{"formula": "tetragonal LiAu₄F₅", "sg": "I4", "xc": "HSE06 hybrid DFT", "calculated min. direct gap [eV]": 0.34}
{"formula": "monoclinic ordered Mg₀.₈Zn₀.₂O", "sg": "C2/m", "xc": "HSE06 hybrid DFT", "calculated min. direct gap [eV]": 5.78, "density [g/cm³]": 4.30, "E_hull (compound itself excluded from the hull) [meV/atom]": 24}